Calculated properties

[transition-state theory on HSE06-D3(BJ)//r2SCAN+rVV10] Si(111):H, reaction Si2H6(g) + H* → SiH3* + SiH4(g) (exchange with a surface group; the molecule's Si atom gives one of its own H atoms to the leaving group, and takes the surface's) at a surface Si atom, 1.15 nm² cell (remark: not checked against measurements; a higher saddle may lie on the way): log10 of the rate of crossing the barrier in s⁻¹ (from the gas at 1 Torr, per free site, 400 °C) = -8.1, log10 of the rate of crossing the barrier in s⁻¹ (from the gas at 1 Torr, per free site, 600 °C) = -5.5, log10 of the rate of crossing the barrier in s⁻¹ (from the gas at 1 Torr, per free site, 800 °C) = -3.9, log10 of the rate of crossing the barrier in s⁻¹ (from the gas at 1 Torr, per free site, 1000 °C) = -2.7, log10 of the rate constant of crossing the barrier in s⁻¹ (from the adsorbed state, 400 °C) = -0.8, log10 of the rate constant of crossing the barrier in s⁻¹ (from the adsorbed state, 600 °C) = 2.1
[transition-state theory on RPBE//r2SCAN+rVV10] amorphous SiO2 with 4.1 OH per nm², etch step (*O)3Si(OH) + HCl(g) → (*O)3SiCl + H2O(g) (HCl replacing OH), at a site where one Si atom starts bonded to O at 1.59, O at 1.61, O at 1.64, O at 1.65 Å, 1.45 nm² cell (remark: r2SCAN+rVV10 missed its lab check on barriers; a lower path may exist; one patch of a glass that a learned potential made; one site of one small amorphous model; the surface is metastable, as it has a lower form): log10 of the rate of crossing the barrier in s⁻¹ (from the gas at 1 Torr, per free site, 25 °C) = -23.5, log10 of the rate of crossing the barrier in s⁻¹ (from the gas at 1 Torr, per free site, 250 °C) = -12.3, log10 of the rate of crossing the barrier in s⁻¹ (from the gas at 1 Torr, per free site, 600 °C) = -6.3, log10 of the rate constant of crossing the barrier in s⁻¹ (from the adsorbed state, 25 °C) = -15.7